Calculated properties

## amorphous In-Ga-Zn oxide (In:Ga:Zn = 3:2:1), O atom (bonded to 1 In and 2 Ga; 2.64 Å from the defect) at an O vacancy holding one H (charge +1; as H on metal; the missing O was bonded to 1 In, 2 Ga and 1 Zn; nearest metals Ga at 1.8 Å, In at 2.0 Å, Ga at 2.6 Å, Zn at 3.1 Å and Ga at 3.2 Å)
r²SCAN results
remark: not checked against measurements; a learned potential made the glass; without the cell's charged background, about 0.2 eV higher per unit of positive charge; with the core hole its sign may differ
initial-state ΔBE(O 1s) vs. the O mean in the defect-free film: 0.35 eV
O 1s BE shift (initial state only, same atom, defective minus pristine): 0.04 eV

## 6-layer WS2 film with stacking AbA BcB CaC BcB CaC BcB, lettered from the bottom, registry given bottom first, anions in caps
r2SCAN+rVV10 results
remark: not checked against measurements
⟨φ⟩_2 − ⟨φ⟩_1 (layer averages of the electrostatic potential at the atoms, numbered from the lowest layer): -46.4 mV
charge transfer (CT) in electrons from lower layer 1 to upper layer 2: 1.64 ×10¹² cm⁻²
⟨φ⟩_3 − ⟨φ⟩_2 (layer averages of the electrostatic potential at the atoms, numbered from the lowest layer): -54.3 mV
charge transfer (CT) in electrons from lower layer 2 to upper layer 3: 1.71 ×10¹² cm⁻²
⟨φ⟩_4 − ⟨φ⟩_3 (layer averages of the electrostatic potential at the atoms, numbered from the lowest layer): 54.7 mV
charge transfer (CT) in electrons from lower layer 3 to upper layer 4: -1.75 ×10¹² cm⁻²

## gas-phase formation of ReHCl4 and BH2Cl from ReCl5 and BH3 via ligand exchange
CCSD(T)//ωB97X-D3(BJ) (ωB97X-V for some structures) results
remark: not checked against measurements; strong spin-orbit coupling is left out; its basis overbinds saddles with such heavy atoms, so the barrier is probably too low
enthalpy of the transition state at 298 K relative to the separated reactants for step 1 of 2 on the triplet pathway: -5.2 kJ/mol

## excess chlorine atom in a-Mo2C, in one cell, at the highest saddle of the easiest endless path, with nearby atoms Mo 2.34, Mo 2.39, Mo 2.39, Mo 2.53, C 2.64, Mo 2.87 Å away, without zero-point energy
r²SCAN results
remark: not checked against measurements; an unconverged hop may be higher; for H in metallic glasses such barriers are mostly above the measured ones; a learned potential made the glass
permeation activation energy EP per atom with respect to Cl2 gas: 4.09 eV

## amorphous Ga-Zn oxide (Ga:Zn = 5:1), Ga atom (bonded to 4 O at 1.83 to 1.89 Å), defect-free, quenched sample 8
HSE06 on r2SCAN geometries results
remark: such values missed their lab check; a learned potential made the glass
⁷¹Ga NMR quadrupolar coupling parameter C_Q: -8.1 MHz

## HfO2 (hafnium oxide) in Pca2_1, In at the Hf position, spin-polarized, total moment 1 μB at charge state 0 and 0 μB at charge state -1
r²SCAN results
remark: the same atoms are lower as another defect; such values missed their lab check
effective vibrational energy ħΩ of the charge 0 state along the 0/-1 configuration coordinate: 19 meV
lattice relaxation energy in charge state -1, starting from the relaxed structure of charge state 0: 0.90 eV
Huang–Rhys S of the final charge state -1 after a vertical transition at the geometry of charge state 0: 25
effective vibrational energy ħΩ of the charge -1 state along the 0/-1 configuration coordinate: 28 meV
full width at half maximum of the emission band at 0 K for electron capture at charge 0: 0.52 eV

## cleavage of the Ge–O bond by aqueous F⁻ in the GeH(SiH3)2-OH cluster model of SiGe, extra explicit waters: 3, etchant: 1 M, mechanism: associative
PBE0-D3(BJ)/SMD//B3LYP-D4 results
remark: this method missed its lab check; no saddle was found, so a constrained structure stands in for it
Gibbs energy of activation Δ‡G for TS1 measured from the isolated reactants (formation of the Ge-F bond, 25 °C): 63.0 kJ/mol

## NiAl (nickel monoaluminide) in Pm-3m, random substitution of aluminum by tin, Al-site fraction 24%, overall site fraction 11.8/100, no phonons, direction-averaged
r2SCAN + Kubo-Greenwood on PBEsol geometries results
residual electrical resistivity: 9.4 uOhm cm
ρ_res/c (c = defect concentration): 0.80 μΩ cm per % of sites

## clean beta-phase Si3N4(10-10) substrate after PH3 adsorption, molecular adsorbate, areal density 0.76 nm⁻²
r2SCAN+rVV10 results
distortion energy of the surface on adsorption: 0.37 eV
ΔE_def of the adsorbate: 0.19 eV
interaction energy of adsorbate and substrate frozen in their adsorbed geometries: -1.88 eV
non-local van der Waals contribution to the adsorption energy: -0.15 eV
ΔZPE of adsorption: 0.09 eV
highest harmonic vibrational frequency of the adsorbate: 2499 cm⁻¹

## Ir (iridium) in Fm-3m, (111) cleavage with P replacing Ir atoms at the fracture plane, P areal density 3.91 nm⁻², i.e. 1 per 4 in-plane primitive cells, uncharged cell, interlayer spacing 2.22 Å at the cut
RPBE on rescaled r2SCAN geometries results
remark: not checked against measurements
change in rigid work of separation per P atom relative to the pure crystal: -1.19 eV
critical stress σc for rigid cleavage, estimated at the r²SCAN peak-stress opening: 30.5 GPa
relative change in maximum cleavage stress with respect to the pristine crystal, estimated at the separation where the r²SCAN traction peaks: -18.2 %

## the gas-phase ion-pair formation e⁻ + Hf(OMe)4(py) → Hf(OMe)4⁻ + pyridine⁺ + e⁻, py: pyridine
PBE0-D3(BJ)//ωB97X-D3(BJ) results
remark: not checked against measurements
thermochemical threshold at 0 K: 10.27 eV

## gaseous Zr(OMe)3(OSiMe3), name: trimethoxo(trimethylsiloxo)zirconium
ωB97M-V//ωB97X-D3(BJ) results
energy of the optimised cation relative to the vertically ionised molecule: -0.88 eV